{"compound": "Fe3Co2Ni", "space_group": "P4/mmm", "method": "MACE-MPA-0 (machine-learned potential)", "remark": "without LO-TO splitting", "highest Γ-point phonon frequency [cm^-1]": 247}
{"compound": "tetragonal InBAs2", "space_group": "P-4m2, #115", "method": "LDA", "remark": "without LO-TO splitting", "highest Γ-point phonon frequency [cm^-1]": 584}
{"compound": "WSTe", "system": "two-dimensional (2D) nanosheet", "method": "PBE", "remark": "without LO-TO splitting", "highest Γ-point phonon frequency [cm^-1]": 383}
{"compound": "monoclinic ordered AlP0.75Sb0.25", "space_group": "Cm, #8", "system": "in the Ga4P3Sb lattice", "method": "PBEsol", "remark": "without LO-TO splitting", "highest Γ-point phonon frequency [cm^-1]": 442}
{"compound": "cubic Bi3AlN4 (bismuth aluminum nitride)", "space_group": "P-43m, #215", "method": "PBE", "remark": "without LO-TO splitting", "highest Γ-point phonon frequency [cm^-1]": 530}
{"compound": "cubic AlAgO3 (aluminum silver oxide)", "space_group": "Pm-3m, #221", "method": "MACE-MPA-0 (machine-learned potential)", "remark": "without LO-TO splitting", "highest Γ-point phonon frequency [cm^-1]": 666}
{"compound": "Mo2Se3Te", "space_group": "P3m1", "system": "-1% biaxial strain in the (0001) plane", "method": "PBE+D3(BJ)", "remark": "without LO-TO splitting", "highest Γ-point phonon frequency [cm^-1]": 346}
{"compound": "trigonal ordered Cd0.5Zn0.5O", "space_group": "P3m1, #156", "method": "SevenNet-l3i5 (machine-learned potential)", "remark": "without LO-TO splitting", "highest Γ-point phonon frequency [cm^-1]": 524}